Task: estimate the r2SCAN+U result for SrMoO3 (P-1, No. 2).
Answer: spin polarisation of a current along its best direction 0.0 %, largest altermagnetic splitting 0.00 eV and mean altermagnetic splitting 0.000 eV